Computed values

* TiVGe₄ (F222), -2.4% biaxial strain in the (001) plane: PBE average DOS within approximately ±0.2 eV of the Fermi level 0.381 states/eV per atom
* ZrRuBi (P6̄2m), at 6 GPa: PBEsol average DOS within approximately ±0.2 eV of the Fermi level 0.655 states/eV per atom
* LiCNi₃ (Pm3̄m): PBE average DOS within approximately ±0.2 eV of the Fermi level 0.861 states/eV per atom, spin polarization near the Fermi level 22.38 %, Voigt–Reuss–Hill shear modulus 50.75 GPa, Young's modulus E in the Hill approximation 137.8 GPa, C11 312.1 GPa, C12 86.97 GPa
* HfZrNbN₃ (I4mm): LDA (remark: doubtful: the average over energy may be far from the value at the Fermi level itself, and can even change the other way) average DOS within approximately ±0.2 eV of the Fermi level 0.323 states/eV per atom